Calculated properties

Compound, Symmetry, System, Functional, Remark, "Initial-state Zr 3d BE shift vs. pristine bulk (one atom, 3.0 Å from defect center) [eV]", "Initial-state Zr 3d BE shift vs. pristine bulk (one atom, 3.1 Å from defect center) [eV]", "Initial-state Zr 3d BE shift vs. pristine bulk (one atom, 3.3 Å from defect center) [eV]", "Initial-state Zr 3d BE shift vs. pristine bulk (one atom, 3.7 Å from defect center) [eV]", "Initial-state Zr 3d BE shift vs. pristine bulk (one atom, 3.8 Å from defect center) [eV]"
monoclinic ZrO2, P21/c, "Ca on Zr's site next to interstitial H, charge -1", DFT-r2SCAN, "such values missed their lab check, which had only other elements", -0.28, -0.01, -0.17, -0.34, -0.10